Calculated properties

Y2MnCoPb2 (space group P-4m2) by RPBE -> net magnetization 0.78 μB/atom
Bi2Sb2S3Te3 (space group Cm) by PET-OMat-S (machine-learned potential) (remark: doubtful: it relaxed to a cell whose proportions differ from the given one's by over 8%) -> formation energy per atom -0.18 eV/atom